Simulation summary

Calculations on a Ga atom (bonded to 4 O; to 5 O without the defect; 2.37 Å from the defect) at interstitial H (charge -1; as H on metal; nearest metals Zn at 1.6 Å, Ga at 2.4 Å, Ga at 2.6 Å, Zn at 3.3 Å and Zn at 3.4 Å) in a-InGaZnO4 (cooling rate 270 K/ps) with HSE06 on r2SCAN geometries (remark: such values missed their lab check; a learned potential made the glass; usually not the lowest form at this charge; includes a lasting rearrangement of the glass) yield a ⁷¹Ga quadrupolar coupling constant C_Q of -21.1 MHz.